First-principles data

Compound & Space group & System & Theory & Remark & Valence band maximum below the vacuum level [eV] \\
\hline
(110) YbCeSe$_{3}$ surface & Cmcm, orthorhombic & 7.6 Å thick film & HSE06 & doubtful: this k-mesh is coarse for a metal & 5.0 \\
K2NaNbSe4 & - & (100) film, about 12 Å thick (on the ordered crystal's own axes), with S for the outermost Se & HSE06 & - & 6.1 \\
(110) InAlAsSb surface & Pmn2$_{1}$, orthorhombic & 3.7 Å thick film & N12-SX & - & 5.5 \\
(11$\bar{2}$0) InAlPSb surface & R3m, rhombohedral & 4.2 Å thick film & LDA & - & 5.5 \\